amorphous SiO2 with 4.1 OH/nm², reaction O-H* + Al(iBu)3 → O-Al(iBu)2* + isobutane (Al(iBu)3 = triisobutylaluminium) at a full inhibitor layer of (dimethylamino)trimethylsilane (bound by SiMe3(NMe2) + H* → SiC3H9* + C2H7N; 2.8 per nm²), less one molecule per cell,, supercell area 1.45 nm², p_gas = 10 Pa; transition-state theory on ωB97M-V//r2SCAN+rVV10 (remark: not checked against measurements; one patch of a glass that a learned potential made; the slab has a lower form; with estimated vibrations); base-10 logarithm of the per-site net rate in s⁻¹ at 150 °C, assuming no competing reactions 1.4; base-10 logarithm of the per-site net rate in s⁻¹ at 250 °C, assuming no competing reactions 0.4; base-10 logarithm of the per-site net rate in s⁻¹ at 350 °C, assuming no competing reactions -0.3
bare Cu(111), reaction [C6H6N]* + Ta(NMe2)5 → NMe2* + [C6H6N]Ta(NMe2)4 (Ta(NMe2)5 = pentakis(dimethylamido)tantalum) at a full inhibitor layer of aniline (bound by aniline → C6H6N* + ½ H2; 5.4 per nm²), less one molecule per cell,, 1.48 nm² cell, gas at 10 Pa; transition-state theory on r2SCAN+rVV10 (remark: not checked against measurements; a surface atom is drawn up, over an unknown barrier; an inhibitor lifts off the surface, over an unknown barrier; from a constrained structure, not a true saddle; the products lie above the transition state; with estimated vibrations); base-10 logarithm of the per-site net rate in s⁻¹ at 150 °C, assuming no competing reactions -22.3; base-10 logarithm of the per-site net rate in s⁻¹ at 250 °C, assuming no competing reactions -17.6; base-10 logarithm of the per-site net rate in s⁻¹ at 350 °C, assuming no competing reactions -14.4
amorphous HfO2 with 6.7 OH/nm², reaction O-[C2H6ClSi]* + Hf(NMe2)4 → O-Hf(NMe2)3* + [C2H6ClSi]NMe2 (Hf(NMe2)4 = tetrakis(dimethylamido)hafnium) at a full inhibitor layer of dichlorodimethylsilane (bound by SiMe2Cl2 + H* → SiC2H6Cl* + HCl; 3.3 per nm²), supercell area 1.19 nm², p_gas = 10 Pa; transition-state theory on rev-vdW-DF2//r2SCAN+rVV10 (remark: not checked against measurements; a higher saddle may lie on the way; an unconfirmed saddle; one patch of a glass that a learned potential made; other bonds change too; the separated products may be too high; with estimated vibrations); base-10 logarithm of the per-site net rate in s⁻¹ at 150 °C, assuming no competing reactions -18.5; base-10 logarithm of the per-site net rate in s⁻¹ at 250 °C, assuming no competing reactions -15.8; base-10 logarithm of the per-site net rate in s⁻¹ at 350 °C, assuming no competing reactions -13.9
bare TiN(100) slab, reaction Mo(CO)6 → Mo(CO)5* + CO* at a full inhibitor layer of benzotriazole (bound by benzotriazole → C6H4N3* + ½ H2; 5.0 per nm²), supercell area 1.78 nm², p_gas = 10 Pa; transition-state theory on rev-vdW-DF2//r2SCAN+rVV10 (remark: not checked against measurements; from a constrained structure, not a true saddle; the final products' energy is unknown; with estimated vibrations); base-10 logarithm of the per-site net rate in s⁻¹ at 150 °C, assuming no competing reactions -92.0; base-10 logarithm of the per-site net rate in s⁻¹ at 250 °C, assuming no competing reactions -74.8; base-10 logarithm of the per-site net rate in s⁻¹ at 350 °C, assuming no competing reactions -63.1
bare ruthenium(0001), reaction [C6H17N2Si]* + Ru(C6H6)(chd) → [C6H17N2Si]Ru(C6H6)* + chd (Ru(C6H6)(chd) = (benzene)(1,3-cyclohexadiene)ruthenium) at a full inhibitor layer of bis(dimethylamino)dimethylsilane (bound by SiMe2(NMe2)2 → SiC6H17N2* + ½ H2; 1.9 per nm²), supercell area 1.57 nm², p_gas = 10 Pa; transition-state theory on optB88-vdW//r2SCAN+rVV10 (remark: not checked against measurements; from a constrained structure, not a true saddle; the true top may be higher; with estimated vibrations); base-10 logarithm of the per-site net rate in s⁻¹ at 150 °C, assuming no competing reactions -23.3
(NH2 + H)/Si(100)-(2×1) (1 NH2 and 1 H per dimer, all NH2 on the same side of the row), reaction [C4H9S]* + Ru(tmm)(CO)3 → [C4H9S]Ru(tmm)(CO)2* + CO (Ru(tmm)(CO)3 = tricarbonyl(trimethylenemethane)ruthenium) at a full inhibitor layer of butanethiol (bound by BuSH + NH2* → C4H9S* + NH3; 3.4 per nm²), less one molecule per cell,, supercell area 1.18 nm², p_gas = 10 Pa; transition-state theory on optB88-vdW//r2SCAN+rVV10 (remark: not checked against measurements; an unconfirmed saddle; the separated products may be too high; with estimated vibrations); base-10 logarithm of the per-site net rate in s⁻¹ at 150 °C, assuming no competing reactions -12.1; base-10 logarithm of the per-site net rate in s⁻¹ at 250 °C, assuming no competing reactions -9.8; base-10 logarithm of the per-site net rate in s⁻¹ at 350 °C, assuming no competing reactions -8.2
bare tungsten(110), reaction [C4H9S]* + ZrCl4 → Cl* + [C4H9S]ZrCl3* at a full inhibitor layer of butanethiol (bound by BuSH → C4H9S* + ½ H2; 6.1 per nm²), less one molecule per cell,, supercell area 1.48 nm², p_gas = 10 Pa; transition-state theory on rev-vdW-DF2//r2SCAN+rVV10 (remark: not checked against measurements; from a constrained structure, not a true saddle; the reference layer relaxed to a lower form; the top may be a constrained point on the way into the layer; with estimated vibrations); base-10 logarithm of the per-site net rate in s⁻¹ at 150 °C, assuming no competing reactions -9.4; base-10 logarithm of the per-site net rate in s⁻¹ at 250 °C, assuming no competing reactions -7.7; base-10 logarithm of the per-site net rate in s⁻¹ at 350 °C, assuming no competing reactions -6.5
Mo(110) with a (2×1) array of threefold-coordinated O adatoms at a coverage of 0.5 ML, reaction HfCp(NMe2)3 → Hf(C5H5)(NMe2)2* + NMe2* (HfCp(NMe2)3 = (cyclopentadienyl)tris(dimethylamido)hafnium), supercell area 1.12 nm², p_gas = 10 Pa; transition-state theory on rev-vdW-DF2//r2SCAN+rVV10 (remark: this method missed its lab check on sticking probabilities; a higher saddle may lie on the way; crowded by its periodic images; the product can fall back, so it assumes a further step that takes 1 s); base-10 logarithm of the per-site net rate in s⁻¹ at 150 °C, assuming no competing reactions 4.1
a-Si3N4 surface bearing 4.3 NH2 groups and 4.3 NH groups per nm², reaction [C2H4S2]H* + Hf(NMe2)4 → [C2H4S2]Hf(NMe2)3* + HNMe2 (Hf(NMe2)4 = tetrakis(dimethylamido)hafnium) at a full inhibitor layer of 1,2-ethanedithiol (bound by ethanedithiol + NH2* → C2H5S2* + NH3; 3.4 per nm²), less one molecule per cell,, supercell area 1.16 nm², p_gas = 10 Pa; transition-state theory on r2SCAN+rVV10 (remark: not checked against measurements; its edge-sharing tetrahedra may be unusually reactive; one patch of a glass that a learned potential made; the reference layer relaxed to a lower form; the slab has a lower form; with estimated vibrations); base-10 logarithm of the per-site net rate in s⁻¹ at 150 °C, assuming no competing reactions 4.1; base-10 logarithm of the per-site net rate in s⁻¹ at 250 °C, assuming no competing reactions 3.3; base-10 logarithm of the per-site net rate in s⁻¹ at 350 °C, assuming no competing reactions 2.3
a-Al2O3 with 7.2 F/nm², reaction F* + Hf(MeCp)2Me(OMe) → OMe* + Hf(MeCp)2MeF (Hf(MeCp)2Me(OMe) = methoxo(methyl)bis(methylcyclopentadienyl)hafnium), supercell area 2.22 nm², p_gas = 10 Pa; transition-state theory on ωB97M-V//r2SCAN+rVV10 (remark: r2SCAN+rVV10 missed its lab check on sticking probabilities; a higher saddle may lie on the way; one patch of a glass that a learned potential made; the slab has a lower form); base-10 logarithm of the per-site net rate in s⁻¹ at 150 °C, assuming no competing reactions -5.1; base-10 logarithm of the per-site net rate in s⁻¹ at 250 °C, assuming no competing reactions -0.3; base-10 logarithm of the per-site net rate in s⁻¹ at 350 °C, assuming no competing reactions 2.2; base-10 logarithm of the per-site net rate in s⁻¹ at 450 °C, assuming no competing reactions 2.5
amorphous MoO3 with 4.1 OH per nm² (a model of molybdenum's native oxide), reaction O-H* + Ru(EtCp)2 → O-Ru(EtCp)* + EtCpH (Ru(EtCp)2 = bis(ethylcyclopentadienyl)ruthenium) at a full inhibitor layer of pyridine (bound by pyridine → C5H4N* + H*; 2.0 per nm²), 1.46 nm² cell, gas at 10 Pa; transition-state theory on r2SCAN+rVV10 (remark: not checked against measurements; a higher saddle may lie on the way; a structure isn't fully relaxed; no saddle was found; one patch of a glass that a learned potential made; the products lie above the transition state; with estimated vibrations); base-10 logarithm of the per-site net rate in s⁻¹ at 150 °C, assuming no competing reactions -10.9; base-10 logarithm of the per-site net rate in s⁻¹ at 250 °C, assuming no competing reactions -8.0; base-10 logarithm of the per-site net rate in s⁻¹ at 350 °C, assuming no competing reactions -6.0
Si0.5Ge0.5(100)-(2×1), with one H on each dimer atom, reaction Ge-H* + MoF6 → Ge-MoF5* + HF, 1.22 nm² cell, gas at 10 Pa; transition-state theory on r2SCAN+rVV10 (remark: this method missed its lab check on sticking probabilities; a higher saddle may lie on the way; an electron probably moves on adsorption; one random arrangement of the alloy; the path was followed in a higher electronic state; with estimated vibrations); base-10 logarithm of the per-site net rate in s⁻¹ at 150 °C, assuming no competing reactions -10.1; base-10 logarithm of the per-site net rate in s⁻¹ at 250 °C, assuming no competing reactions -8.2; base-10 logarithm of the per-site net rate in s⁻¹ at 350 °C, assuming no competing reactions -6.8; base-10 logarithm of the per-site net rate in s⁻¹ at 450 °C, assuming no competing reactions -5.8